DFT results

crystal & case & method & remark & distance between the attacked Si and the leaving C [Å] & Si–S distance (attacked atom to the molecule's S) [Å] & distance d(S–H) between the molecule's S and the H being transferred [Å] & leaving C–transferred H separation [Å] \\
\hline
amorphous Si$_{36}$N$_{22}$C$_{28}$H$_{54}$ (SiCN:H, [H] = 39 at.%) & reaction Si-C + H2S → Si-SH + H-C of one molecule with one Si-C bond, at one 1.84 Å bond picked as typical, with the attacked Si bonded to 2 N and 2 C, and the leaving C to 2 H and 2 Si at angles of 106°, 113° and 114° to the bond, with the molecule beside it, before it reacts & r2SCAN+rVV10 & the glass is a bond-switching model & 1.87 & 3.33 & 1.35 & 2.77 \\